First-principles data

LaCuZr$_2$O$_6$ (P4/mmm) by CHGNet 0.3.0 (machine-learned potential) → lowest zone-centre optic mode frequency (negative when imaginary) -137.8 cm^-1
PdMoTe4 (P-3m1), at 2 GPa by DFT (PBE) → density of electronic states g(E) within roughly 0.2 eV on either side of the Fermi level 0.618 states/eV per atom
CdInAlO$_4$ (Imma), -1.2% biaxial strain in the (001) plane by PET-OMat-S (machine-learned potential) → ΔE vs. the undeformed cell 1.860 meV/atom, average of the two in-plane principal stresses (tension taken as positive) -1.966 GPa
ordered MoS$_{0.5}$Se$_{1.5}$ (P$\bar{6}$m2) by DFT-LDA → computed electronic band gap 0.5 eV